clean Pt(111) compared with amorphous SiO2 with an OH density of 4.1 nm⁻², initial uptake of tricarbonyl(trimethylenemethane)ruthenium after the inhibitor aniline (100 Pa; a layer with a one-molecule gap in each cell wherever it stays), precursor partial pressure 10 Pa by transition-state theory on rev-vdW-DF2//r2SCAN+rVV10 (no better than guessing on published processes) (remark: this method missed its lab check on sticking probabilities; first steps on ideal surfaces, not a film's selectivity; one patch of a glass that a learned potential made; the limits are for a further step that takes 1 s or no time; the reference surface relaxed to a lower form; the slab has a lower form; this approach missed its lab check on selectivity) → lower limit of log10 of the uptake-rate ratio Pt(111)/SiO2 at 350 °C 7.5, upper bound for the uptake rate on Pt(111) relative to that on SiO2, as log10, at 350 °C 11.6